Calculated properties

DFT-PBEsol predicts that a S-for-O substitution (S_{O}) (1-fold site) in silver arsenate [R3c, rhombohedral] (1 in every 16 substituted) has an energy of substitution of 0.87 eV.

PBEsol+DMFT predicts that a (110) surface slab of CoTi2Se4 (film thickness ~10 Å) has a calculated band-gap energy of 0.00 eV.

r²SCAN+SOC predicts that a (010)-oriented Sr2Cu surface [Pnma, orthorhombic] (film thickness 6.4 Å) (remark: doubtful: it includes the strain energy of another functional's geometry) has an E_surf of 0.55 J/m2.

PET-OMat-S (machine-learned potential) gives a neutral Au monovacancy (V_{Au}) in CaAuZn3 [C2/c, monoclinic] (30 atoms per supercell, pure elements as reference) an energy of formation of 1.52 eV.

DFT (r2SCAN) predicts that a (10-10)-oriented Pt5Ni surface [P-62m, hexagonal] (film thickness 12.2 Å) (remark: doubtful) has an E_surf of 1.96 J/m2.

DFT (r2SCAN) gives an In-for-Al substitution (In_{Al}) (10-fold site) in NiAl2 [I4/mmm, tetragonal] (1 in every 20 substituted) a density of states N(E) averaged over approximately EF ± 0.4 eV of 0.369 states/eV per atom.

PET-MAD-S 1.6 (machine-learned potential) predicts that AgTlS2 [I-42d] has a formation energy of -0.26 eV/atom.

MACE-MPA-0 (machine-learned potential) gives MgYRh4Sb2 [R-3m, rhombohedral] (remark: without LO-TO splitting) an ω_max(Γ) of 357 1/cm.

HSEsol predicts that a (11-20)-oriented VTlF2 surface [R-3m, rhombohedral] (film thickness 4.9 Å) has a calculated band-gap energy of 0.00 eV.

DFT-PBEsol gives a neutral Hf monovacancy (V_{Hf}) (site 2 of 3) in YHf5N6 [C2/m, monoclinic] (36-atom host supercell) a density of states N(E) averaged over approximately EF ± 0.4 eV of 0.224 states/eV per atom.

optPBE-vdW predicts that RbCdSbBr2Cl4 [C2, monoclinic] has an average volume per atom of 34.2 Å3/atom.

DFT-PBEsol predicts that Y2Co2Ga [Cmmm, orthorhombic] has a net magnetization of 0.10 μB per atom.

r²SCAN+rVV10 gives Br substituting for S (site 2 of 2) in MgCu2SiS3Se [Cm] (1 in 12) an energy of substitution of 1.73 eV.

BLYP gives a (110)-oriented Pd8Si2P surface [C2/m, monoclinic] (film thickness 7.7 Å) a work function φ of 4.14 eV.

HSE12s predicts that a (110)-oriented Ti3IrO surface [Cmcm, orthorhombic] (film thickness 11.4 Å) has a calculated band-gap energy of 0.00 eV.

PET-OMat-S+D3(BJ) (machine-learned potential) gives Mg2Cd3Se2Te3 [I-4m2] (remark: without LO-TO splitting) an ω_max(Γ) of 294 1/cm.